{"compound": "wurtzite ZnSe", "space_group": "P63mc", "system": "neutral Zn vacancy, 36-atom cell", "method": "PBE+D3", "remark": "doubtful", "total spin magnetic moment of the cell [μ_B]": 0.465, "maximum site-projected spin moment [μ_B]": 0.086}
{"compound": "SnGe4Se2Te3", "space_group": "Cm", "system": "As dopant on a Se site (AsSe) (site 2 of 2), substituted fraction x = 1/6", "method": "GGA-PBEsol", "remark": "doubtful", "substitutional energy [eV]": 0.68}
{"compound": "Cd2SeTe(11-20)", "space_group": "P3m1", "system": "t_film = 8.9 Å", "method": "DFT-LDA", "γ_surf [J m-2]": 0.34}
{"compound": "B19 WIr(100)", "system": "t_film = 13.3 Å", "method": "DFT-LDA", "remark": "doubtful: it includes the strain energy of another functional's geometry", "γ_surf [J m-2]": 3.46}